Calculated properties

We ran HSE06-D3(BJ)//r²SCAN+rVV10 on the reaction O-AlMe2* + iPrOH → O-AlMe(OiPr)* + CH4 (co-reactant's ligand exchange; following O-H* + AlMe3 → O-AlMe2* + CH4; the grafted Al is bonded to one O and one OH of the surface) on α-cristobalite SiO2(101) at a hydroxyl coverage of 4.9 nm⁻² (one OH per silanol Si) (1.63 nm² surface cell) and found that its slab LUMO energy relative to vacuum after the reaction step (any gaseous product removed) is -1.04 eV.
We ran r²SCAN+rVV10 on the etch step (*Ge)GeCl3 + HF(g) → *GeH + GeCl3F(g) (HF breaking the last Ge-Ge back bond) on H-terminated Ge(111) (one H per surface Ge atom) (1.25 nm² supercell) (remark: its k-points omit Γ, so the gap may be too wide) and found that its lowest unoccupied energy level of the slab relative to vacuum after the reaction step and removal of any gaseous product is -3.20 eV.
When the reaction N-H* + Sn(tBu)(NMe2)3 → N-Sn(tBu)(NMe2)2* + HNMe2 (first ligand exchange) on β-Si3N4(0001) terminated with 6.0 NH2 and 6.0 NH groups per nm² (1.50 nm² surface cell) is calculated with HSE06-D3(BJ)//r²SCAN+rVV10, the slab LUMO energy relative to vacuum after the reaction step (any gaseous product removed) is -0.82 eV.
We ran HSE06-D3(BJ)//r²SCAN+rVV10 on the reaction O-AlEt2* + H2O → O-AlEt(OH)* + C2H6 (co-reactant's ligand exchange; following O-H* + AlEt3 → O-AlEt2* + C2H6; the grafted Al is bonded to one O and one OH of the surface) on hydroxylated monoclinic HfO2(-111) surface bearing 2.3 terminal OH and 2.3 bridging OH per nm² (1.31 nm² surface cell) and found that its slab LUMO energy relative to vacuum after the reaction step (any gaseous product removed) is -1.65 eV.